First-principles data

ScIn3AlN5 (Imm2), +3% biaxial strain in the (001) plane | r²SCAN | strain energy per atom 10.18 meV atom⁻¹ | mean in-plane stress (negative in compression) 3.709 GPa
sodium strontium antimonide NaSrSb (P63/mmc), +0.5% [1-100] uniaxial strain | SCAN+rVV10 | strain energy per atom 0.039 meV atom⁻¹ | uniaxial normal stress (compression negative) 0.102 GPa